First-principles data

## BiNbCl8 (C2/m), on the lattice of BiNbBr8
HSE03 results
theoretical band gap: 1.1 eV

## Ag2MoO6Ti (P4/mmm, tetragonal)
PBE results
lattice constant a: 3.900 Å
lattice constant c: 7.872 Å
density: 6.317 g/cm³
mean distance to the nearest neighbour: 2.061 Å

## ordered W0.5Mo0.5O3 (Pm, monoclinic), +2% biaxial strain in the (001) plane
PBE0@PBE results
theoretical smallest direct gap: 4.884 eV

## ZrPtS4 (P2/m), -4.5% uniaxial strain along [010], other dimensions held
PBE0@PBE results
theoretical band gap: 1.7 eV

## CdFH (F-43m, cubic)
GW (G0W0 from PBE) results
theoretical band gap: 3.6 eV

## ordered Si2.75Ge0.25N4 (P1, triclinic), +2% uniaxial strain along [001]
r2SCAN results
theoretical smallest direct gap: 4.925 eV

## MnSi2Sr (I4/mmm, tetragonal), at 4 GPa
PBE results
net moment: 0.5 μB/atom

## tungsten mononitride (P6_3/mmc, hexagonal), -3% biaxial strain in the (0001) plane
r2SCAN results
density of states within about 0.2 eV of the Fermi level: 0.305 states/eV per atom
energy relative to the unstrained cell: 52.27 meV/atom
mean in-plane stress, positive in tension: -29.30 GPa